HSE06 predicts that an O dangling bond (backed by one Si) near the interface of SiO2 on Si(110) (within non-crystalline SiO2, 5.8 Å from interface no. 1) (remark: one site in one model; one charge is only metastable; this method missed its lab check) has a thermodynamic transition level ε(0/-1) relative to the Si valence band maximum of -0.41 eV.